Li4Ag (I4/m, tetragonal) | MS-PBEl | density of electronic states g(E) within roughly 0.4 eV on either side of the Fermi level: 0.375 states/eV per atom
Eu2Ir3Pt (R-3m) | r²SCAN | density of electronic states g(E) within roughly 0.4 eV on either side of the Fermi level: 2.216 states/eV per atom | DOS spin polarization near EF: 80.46 % | highest spin moment of any atom: 6.421 Bohr magnetons
TiRh4ZnCdAl (P4/mmm), 1 + 1 superlattice | r²SCAN | density of electronic states g(E) within roughly 0.4 eV on either side of the Fermi level: 0.253 states/eV per atom
PdRhAl4 (P4/mmm, tetragonal), superlattice, 1/1 stacking | MS2 | density of electronic states g(E) within roughly 0.4 eV on either side of the Fermi level: 0.444 states/eV per atom
ordered PtTe0.5Se0.5S (P3m1, trigonal), superlattice, 2/2 stacking | LDA | density of electronic states g(E) within roughly 0.4 eV on either side of the Fermi level: 0.263 states/eV per atom
SrIr2B2 (Fddd) | BLYP | density of electronic states g(E) within roughly 0.4 eV on either side of the Fermi level: 0.197 states/eV per atom
Zr2PtCo3Si2Ge2 (Pmm2), 1 + 1 superlattice | MS0 | density of electronic states g(E) within roughly 0.4 eV on either side of the Fermi level: 0.420 states/eV per atom
AgAuIn4 (P4/nbm, tetragonal), superlattice, 1/1 stacking | vdW-DF-cx (remark: doubtful) | density of electronic states g(E) within roughly 0.4 eV on either side of the Fermi level: 0.351 states/eV per atom
Sr2LiAgIn4Sn2 (Aem2), 2 + 2 superlattice | TASK | density of electronic states g(E) within roughly 0.4 eV on either side of the Fermi level: 0.179 states/eV per atom
ZrScAl (P3m1, trigonal), superlattice, 2/2 stacking | revTPSS | density of electronic states g(E) within roughly 0.4 eV on either side of the Fermi level: 1.078 states/eV per atom
ZrTa2N (P4/nmm, tetragonal) | GGA-PBEsol | density of electronic states g(E) within roughly 0.4 eV on either side of the Fermi level: 0.666 states/eV per atom
C15 TiCo2 (Fd-3m) | MN15-L | density of electronic states g(E) within roughly 0.4 eV on either side of the Fermi level: 1.267 states/eV per atom